Computed values

## GaNi3Nb2 (space group P63/mmc)
r²SCAN results
D_calc: 8.95 g/cc
energy above the convex hull of competing phases: 22 meV/atom
cohesive energy: 5.26 eV per atom
density of states at the Fermi level: 0.90 per eV per atom

## InSc2Se (space group P4/nmm)
r2SCAN+rVV10 results
D_calc: 5.34 g/cc
energy above the convex hull of competing phases: 193 meV/atom
cohesive energy: 4.47 eV per atom
density of states at the Fermi level: 0.64 per eV per atom

## ZnAgZr (10-12) (space group P63/mmc)
RPBE results
remark: on (10−12), with the saddle 2.98 eV below the gas
dissociative adsorption barrier of gas-phase O2 (RPBE): 0.00 eV

## orthorhombic strontium digermanide
r2SCAN+rVV10 results
D_calc: 4.85 g/cc
energy above the convex hull of competing phases: 24 meV/atom
cohesive energy: 3.93 eV per atom

## beta-Zr2N2S (10-10)
r²SCAN results
surface energy per unit area: 1.2 J/m2

## NaI3O8 (space group P-4)
r²SCAN results
net magnetization: 0.0 μ_B/atom

## Co3Mo2Si (space group P63/mmc)
r²SCAN results
D_calc: 9.22 g/cc
energy above the convex hull of competing phases: 34 meV/atom
cohesive energy: 5.20 eV per atom
density of states at the Fermi level: 1.00 per eV per atom

## Bi2NiHo6 (space group P-62m)
r²SCAN results
modulus of rigidity: 36 GPa
E-modulus: 91 GPa

## LiSb3O8 (space group C2/c), (110) surface
r²SCAN results
VBM depth below vacuum: 7.7 eV

## Cu2Ga2Te3Se (space group C2)
r2SCAN+rVV10 results
bulk modulus K: 61 GPa

## N8O16IrAs7F48 (space group P-1)
r2SCAN+rVV10 results
D_calc: 3.43 g/cc
energy above the convex hull of competing phases: 0 meV/atom
cohesive energy: 3.59 eV per atom

## PtPu (space group Cmcm)
r²SCAN results
D_calc: 15.74 g/cc
energy above the convex hull of competing phases: -64 meV/atom
cohesive energy: 5.52 eV per atom
density of states at the Fermi level: 0.85 per eV per atom

## TiNi4GeO8 (100) (space group F-43m)
the study of adsorption in HSE06 (starting from r2SCAN's structures) results
remark: on one of two sides that nearly tie
OH adsorption energy (HSE06): 0.59 eV

## Ni21Ca2B6 (space group Fm-3m)
r²SCAN results
modulus of rigidity: 83 GPa
E-modulus: 218 GPa

## LiKSe (space group P4/nmm)
DD-r2SCANH with spin-orbit coupling results
computed Eg: 4.6 eV

## ordered RhGa0.5Al0.5 (space group Fm-3m)
r²SCAN results
bulk modulus K: 216 GPa

## TbAl2Si2 (space group P-3m1), (10-12) surface
r²SCAN results
work function: 4.3 eV

## PrNiGe2 (space group Cmcm), (110) surface, no spin
r²SCAN results
work function: 3.1 eV

## Ni5ZrO10B2 (space group Pnma)
r2SCANh results
largest atomic magnetic moment: 1.69 μ_B
Js: 0.00 T
ferromagnetic stabilization energy relative to the lowest competing magnetic order: -17 meV per magnetic atom

## Nb8EuO14 (space group Pbam)
r²SCAN results
volume per atom: 12 Å^3/atom

## inverse trirutile Mn2TeO6 (space group P42/mnm)
HSE results
computed Eg: 2.8 eV

## V4SiSb2 (space group I4/mcm)
r²SCAN results
volume per atom: 17 Å^3/atom

## Ta54F (space group P4/mmm), no spin
r²SCAN results
formation energy from the elements: 0.0 eV per atom

## AlCdAsSe (space group R3m)
HSE06 with spin-orbit coupling where it matters, averaged at 300 K, over all directions results
average effective mass of holes with the HSE06 hybrid functional: 0.47 m_e